Computed values

wurtzite AlN (P63mc), C on N's site next to Mg on Al's site, charge -1, spin 1/2, about C3v symmetry, nucleus: Al with 4 N at 1.86 to 1.91 Å, 4.92 Å from the atom with the most spin, mean of 3 alike
functional: r2SCAN on HSE06 geometries
remark: the isotropic part lacks core polarization
a_iso(²⁷Al): 2.14 MHz
²⁷Al anisotropic hyperfine constant b (A∥ = a + 2b): 0.51 MHz